Simulation summary

DFT (r2SCAN) run on indium zinc oxide (amorphous, 5 In per 1 Zn), In atom (bonded to 4 O; 2.99 Å from the defect) at an O vacancy (charge 0; the missing O was bonded to 3 In and 1 Zn; nearest metals In at 1.8 Å, Zn at 2.4 Å, In at 2.6 Å, In at 2.7 Å and In at 3.0 Å) (remark: not checked against measurements; a learned potential made the glass; it may ionize in a larger cell; with the core hole its sign may differ) finished: In 1s binding energy shift without final-state effects, relative to the In average in the defect-free film = 0.43 eV, defect-induced initial-state shift in the In 1s binding energy of the same atom = 0.28 eV
DFT (r2SCAN) run on indium zinc oxide (amorphous, 1 In per 3 Zn), In atom (bonded to 5 O and 1 H; to 6 O without the defect; 1.96 Å from the defect) at an O vacancy holding two H (charge 0; as two H on metals; the missing O was bonded to 1 In and 3 Zn; nearest metals Zn at 2.1 Å, Zn at 2.1 Å, Zn at 2.3 Å, In at 2.3 Å and Zn at 3.2 Å) (remark: not checked against measurements; a learned potential made the glass; with the core hole its sign may differ) finished: In 1s binding energy shift without final-state effects, relative to the In average in the defect-free film = 0.66 eV, defect-induced initial-state shift in the In 1s binding energy of the same atom = 0.33 eV
DFT (r2SCAN) run on In-Ga-Zn oxide (amorphous, 5:1:6 metal atomic ratio), In atom (bonded to 6 O; 3.52 Å from the defect) at interstitial H (charge -1; as H on metal; nearest metals In at 1.9 Å, Zn at 1.9 Å, Zn at 3.0 Å, In at 3.1 Å and In at 3.3 Å) (remark: not checked against measurements; a learned potential made the glass; usually not the lowest form at this charge; without the cell's charged background, about 0.2 eV higher per unit of positive charge; with the core hole its sign may differ) finished: In 1s binding energy shift without final-state effects, relative to the In average in the defect-free film = -0.12 eV, defect-induced initial-state shift in the In 1s binding energy of the same atom = 0.10 eV
DFT (r2SCAN) run on low-density amorphous InGaZnO4 (5.24 g/cm³), In atom (bonded to 5 O; 3.45 Å from the defect) at an O vacancy holding two H (charge +2; as one H on metal and a hydroxyl; the missing O was bonded to 2 In and 1 Ga; nearest metals Ga at 1.8 Å, In at 2.3 Å, In at 2.4 Å, Ga at 3.2 Å and In at 3.4 Å) (remark: not checked against measurements; a learned potential made the glass; without the cell's charged background, about 0.2 eV higher per unit of positive charge; with the core hole its sign may differ) finished: In 1s binding energy shift without final-state effects, relative to the In average in the defect-free film = 0.47 eV, defect-induced initial-state shift in the In 1s binding energy of the same atom = 0.19 eV
DFT (r2SCAN) run on amorphous In-Ga-Zn oxide (In:Ga:Zn = 4:2:3), In atom (bonded to 5 O and 1 H; to 6 O without the defect; 2.34 Å from the defect) at an O vacancy holding one H (charge +1; as H on metal; the missing O was bonded to 3 In and 1 Zn; nearest metals In at 2.1 Å, In at 2.3 Å, Zn at 2.3 Å, In at 2.4 Å and Zn at 3.2 Å) (remark: not checked against measurements; a learned potential made the glass; without the cell's charged background, about 0.2 eV higher per unit of positive charge; with the core hole its sign may differ) finished: In 1s binding energy shift without final-state effects, relative to the In average in the defect-free film = 0.44 eV, defect-induced initial-state shift in the In 1s binding energy of the same atom = 0.41 eV
DFT (r2SCAN) run on In-Ga-Zn oxide (amorphous, 4:1:1 metal atomic ratio), In atom (with a share of the trapped electrons; neighbours O at 2.10, 2.15, 2.18 and 2.33 Å; nearest metal In at 3.04 Å; 5.82 Å from the defect) at interstitial H (charge -1; as a hydroxyl; nearest metals Ga at 2.4 Å, In at 2.6 Å, In at 2.7 Å, In at 2.8 Å and In at 3.2 Å) (remark: not checked against measurements; a learned potential made the glass; metals trap two of the electrons, and in HSE06 such forms are almost never as stable as charge +1; includes a lasting rearrangement of the glass; without the cell's charged background, about 0.2 eV higher per unit of positive charge; with the core hole its sign may differ) finished: In 1s binding energy shift without final-state effects, relative to the In average in the defect-free film = 0.10 eV, defect-induced initial-state shift in the In 1s binding energy of the same atom = 0.01 eV
DFT (r2SCAN) run on In-Ga-Zn oxide (amorphous, 5:1:3 metal atomic ratio), In atom (bonded to 6 O; 3.23 Å from the defect) at interstitial H (charge -1; as H on metal; nearest metals In at 1.8 Å, In at 2.1 Å, Zn at 2.3 Å, In at 3.2 Å and In at 3.3 Å) (remark: not checked against measurements; a learned potential made the glass; usually not the lowest form at this charge; includes a lasting rearrangement of the glass; without the cell's charged background, about 0.2 eV higher per unit of positive charge; with the core hole its sign may differ) finished: In 1s binding energy shift without final-state effects, relative to the In average in the defect-free film = 0.24 eV, defect-induced initial-state shift in the In 1s binding energy of the same atom = 0.03 eV
DFT (r2SCAN) run on In-Ga-Zn oxide (amorphous, 10:1:1 metal atomic ratio), In atom (bonded to 6 O; 3.47 Å from the defect) at an O vacancy (charge 0; the missing O was bonded to 2 In and 1 Zn; nearest metals In at 1.7 Å, In at 1.9 Å, Zn at 2.1 Å, In at 3.4 Å and In at 3.5 Å) (remark: not checked against measurements; a learned potential made the glass; it may ionize in a larger cell; with the core hole its sign may differ) finished: In 1s binding energy shift without final-state effects, relative to the In average in the defect-free film = -0.24 eV, defect-induced initial-state shift in the In 1s binding energy of the same atom = 0.09 eV
DFT (r2SCAN) run on amorphous In-Ga-Zn oxide (In:Ga:Zn = 2:2:1), In atom (bonded to 5 O; 3.41 Å from the defect) at interstitial H (charge -1; as H on metal; nearest metals In at 1.8 Å, Ga at 1.9 Å, Zn at 3.3 Å, In at 3.4 Å and In at 3.4 Å) (remark: not checked against measurements; a learned potential made the glass; usually not the lowest form at this charge; includes a lasting rearrangement of the glass; without the cell's charged background, about 0.2 eV higher per unit of positive charge; with the core hole its sign may differ) finished: In 1s binding energy shift without final-state effects, relative to the In average in the defect-free film = 0.01 eV, defect-induced initial-state shift in the In 1s binding energy of the same atom = 0.00 eV
DFT (r2SCAN) run on indium gallium oxide (amorphous, 1 In per 1 Ga), In atom (bonded to 5 O; 3.84 Å from the defect) at an O vacancy (charge 0; the missing O was bonded to 1 In and 3 Ga; nearest metals In at 1.5 Å, Ga at 1.6 Å, Ga at 2.7 Å, Ga at 2.7 Å and Ga at 3.1 Å) (remark: not checked against measurements; a learned potential made the glass; includes a lasting rearrangement of the glass; with the core hole its sign may differ) finished: In 1s binding energy shift without final-state effects, relative to the In average in the defect-free film = 0.17 eV, defect-induced initial-state shift in the In 1s binding energy of the same atom = -0.08 eV
DFT (r2SCAN) run on In-Ga-Zn oxide (amorphous, 1:4:1 metal atomic ratio), In atom (bonded to 5 O; to 6 O without the defect; 2.55 Å from the defect) at an O vacancy (charge 0; the missing O was bonded to 1 In and 2 Ga; nearest metals Ga at 1.3 Å, Ga at 1.7 Å, In at 2.5 Å, Ga at 3.1 Å and Ga at 3.4 Å) (remark: not checked against measurements; a learned potential made the glass; with the core hole its sign may differ) finished: In 1s binding energy shift without final-state effects, relative to the In average in the defect-free film = 0.09 eV, defect-induced initial-state shift in the In 1s binding energy of the same atom = 0.36 eV
DFT (r2SCAN) run on amorphous In-Ga-Zn oxide (In:Ga:Zn = 2:1:2), In atom (bonded to 5 O; 3.50 Å from the defect) at an O vacancy holding one H (charge +1; as H on metal; the missing O was bonded to 2 In, 1 Ga and 1 Zn; nearest metals Zn at 1.9 Å, In at 2.2 Å, Ga at 2.4 Å, In at 2.6 Å and Zn at 3.1 Å) (remark: not checked against measurements; a learned potential made the glass; without the cell's charged background, about 0.2 eV higher per unit of positive charge; with the core hole its sign may differ) finished: In 1s binding energy shift without final-state effects, relative to the In average in the defect-free film = 0.18 eV, defect-induced initial-state shift in the In 1s binding energy of the same atom = 0.20 eV
DFT (r2SCAN) run on amorphous In-Ga-Zn oxide (In:Ga:Zn = 3:1:2), In atom (bonded to 6 O; 3.16 Å from the defect) at interstitial H (charge -1; as H on metal; nearest metals In at 1.8 Å, In at 2.1 Å, Zn at 2.6 Å, Ga at 3.1 Å and In at 3.2 Å) (remark: not checked against measurements; a learned potential made the glass; usually not the lowest form at this charge; without the cell's charged background, about 0.2 eV higher per unit of positive charge; with the core hole its sign may differ) finished: In 1s binding energy shift without final-state effects, relative to the In average in the defect-free film = 0.12 eV, defect-induced initial-state shift in the In 1s binding energy of the same atom = 0.05 eV
DFT (r2SCAN) run on In-Ga-Zn oxide (amorphous, 3:1:1 metal atomic ratio), In atom (bonded to 4 O and 1 H; to 5 O without the defect; 1.93 Å from the defect) at an O vacancy holding two H (charge +2; as one H on metal and a hydroxyl; the missing O was bonded to 1 In and 3 Zn; nearest metals In at 2.0 Å, Zn at 2.1 Å, Zn at 2.3 Å, Zn at 2.8 Å and Zn at 3.1 Å) (remark: not checked against measurements; a learned potential made the glass; without the cell's charged background, about 0.2 eV higher per unit of positive charge; with the core hole its sign may differ) finished: In 1s binding energy shift without final-state effects, relative to the In average in the defect-free film = 0.91 eV, defect-induced initial-state shift in the In 1s binding energy of the same atom = 0.47 eV
DFT (r2SCAN) run on indium gallium oxide (amorphous, 2 In per 1 Ga), In atom (bonded to 5 O; to 6 O without the defect; 2.81 Å from the defect) at interstitial H (charge +1; as a hydroxyl; nearest metals Ga at 2.4 Å, In at 2.4 Å, Ga at 2.6 Å, Ga at 2.6 Å and In at 2.8 Å) (remark: not checked against measurements; a learned potential made the glass; includes a lasting rearrangement of the glass; without the cell's charged background, about 0.2 eV higher per unit of positive charge; with the core hole its sign may differ) finished: In 1s binding energy shift without final-state effects, relative to the In average in the defect-free film = 0.24 eV, defect-induced initial-state shift in the In 1s binding energy of the same atom = 0.02 eV
DFT (r2SCAN) run on In-Ga-Zn oxide (amorphous, 2:1:3 metal atomic ratio), In atom (neighbours O at 2.09, 2.13, 2.19, 2.22, 2.33 and 2.36 Å; nearest metal Ga at 3.24 Å), no defects, quench #1 (remark: not checked against measurements; a learned potential made the glass) finished: In 1s binding energy shift without final-state effects, relative to the In average in the defect-free film = 0.10 eV